DFT results

## Y2Pt3ZnGa4 in C222, orthorhombic, Cu_Pt center (4-fold site), 1 in 9
BLYP results
density of states within about 0.4 eV of the Fermi level: 0.506 states/eV per atom

## Hf3Ta2Ge3 in P6_3/mcm, hexagonal, Pb_Ge center, 1 in 12
SOGGA results
density of states within about 0.4 eV of the Fermi level: 0.544 states/eV per atom

## quadruple perovskite CaCu3Mn4O12 in Im-3, neutral Ca-on-Cu antisite, 40-atom cell
PBEsol results
density of states within about 0.4 eV of the Fermi level: 0.177 states/eV per atom
spin polarisation near the Fermi level: 1.61 %
net spin moment of the cell: 19 μB
largest spin moment on one atom: 2.274 μB

## In4N3As in Cm, monoclinic, Si_In center (next to 4 N), 1 in 16
r2SCAN+SOC results
density of states within about 0.4 eV of the Fermi level: 0.105 states/eV per atom

## CsCl-type TmCd in Pm-3m
r2SCAN results
density of states within about 0.4 eV of the Fermi level: 2.425 states/eV per atom
spin polarisation near the Fermi level: -77.49 %
largest spin moment on one atom: 1.476 μB

## TaW3Se6Te2 in P-6m2, hexagonal, Fe_W center (next to 3 Se and 3 Te), 1 in 9
r2SCAN+rVV10 results
remark: doubtful: the cells may be in different spin or electronic states, so their differences needn't come from the stated change
density of states within about 0.4 eV of the Fermi level: 0.250 states/eV per atom
spin polarisation near the Fermi level: 33.22 %
net spin moment of the cell: 4.033 μB

## FeCoSi in P-62m
PBEsol results
density of states within about 0.4 eV of the Fermi level: 0.898 states/eV per atom
spin polarisation near the Fermi level: -49.45 %
largest spin moment on one atom: 2.206 μB

## Fe3Pt2Ni5 in P4/mmm, tetragonal
SOGGA results
density of states within about 0.4 eV of the Fermi level: 1.141 states/eV per atom
spin polarisation near the Fermi level: -39.22 %
largest spin moment on one atom: 2.712 μB

## Sn5Si2Ge7 in R3m, rhombohedral, neutral V_Ge center (site 2 of 7), 42-atom cell
HSE06 results
remark: doubtful: a label or description may not fit the structure that was computed
density of states within about 0.4 eV of the Fermi level: 0.164 states/eV per atom

## γ-Ti3O5 in C2/c
GFN1-xTB (tight binding) results
density of states within about 0.4 eV of the Fermi level: 1.383 states/eV per atom

## Ca2Cu3AlGe4 in P-4m2, tetragonal, Ga_Ge center (site 2 of 3), 5% Ga
r2SCAN results
density of states within about 0.4 eV of the Fermi level: 0.255 states/eV per atom

## Sn2S2TeSe in Pmc21
r2SCAN results
density of states within about 0.4 eV of the Fermi level: 0.115 states/eV per atom

## double perovskite NaLa2IrO6, neutral Li_i center, 40-atom cell
PBEsol results
density of states within about 0.4 eV of the Fermi level: 0.448 states/eV per atom
spin polarisation near the Fermi level: -56.67 %
net spin moment of the cell: 6.996 μB
largest spin moment on one atom: 0.872 μB

## RhPt in I41/amd, neutral Pt vacancy, 32-atom cell
HSE12s results
density of states within about 0.4 eV of the Fermi level: 1.029 states/eV per atom

## Heusler NbCo2Al, Sn_Nb center, 1 in 8
PBEsol results
density of states within about 0.4 eV of the Fermi level: 0.593 states/eV per atom
spin polarisation near the Fermi level: 1.84 %
net spin moment of the cell: 14.52 μB
largest spin moment on one atom: 0.997 μB

## BaCu2InS4 in I-42m, tetragonal
rev-vdW-DF2 results
density of states within about 0.4 eV of the Fermi level: 0.344 states/eV per atom

## NbW4Mo in C2/m, Ta substituting for W (next to 2 Mo, 1 Nb and 5 W), 1 in 24
r2SCAN+D3(BJ)-ATM results
remark: doubtful
density of states within about 0.4 eV of the Fermi level: 0.424 states/eV per atom

## CoP2O7 in C2
PBEsol results
density of states within about 0.4 eV of the Fermi level: 0.386 states/eV per atom
spin polarisation near the Fermi level: -56.82 %
largest spin moment on one atom: 0.619 μB

## Re3S3Se2Te in Cm, monoclinic
vdW-DF2 results
density of states within about 0.4 eV of the Fermi level: 0.400 states/eV per atom

## Mg12RhIn3 in P4/mmm, tetragonal
r2SCAN results
density of states within about 0.4 eV of the Fermi level: 0.378 states/eV per atom

## BaMgAg in Pnma, orthorhombic, In_Mg center, 1 in 8
r2SCAN results
density of states within about 0.4 eV of the Fermi level: 0.638 states/eV per atom

## Nb2In in I4/mmm, tetragonal, Ta_Nb center, 1 in 18
PBEsol results
density of states within about 0.4 eV of the Fermi level: 0.884 states/eV per atom

## Zr2Al2Si2C5 in R-3m, rhombohedral
r2SCAN+SOC results
density of states within about 0.4 eV of the Fermi level: 0.127 states/eV per atom

## V4AuAlC2 in P-6m2, hexagonal, neutral Au_Al center, 32-atom cell
PBEsol results
density of states within about 0.4 eV of the Fermi level: 0.550 states/eV per atom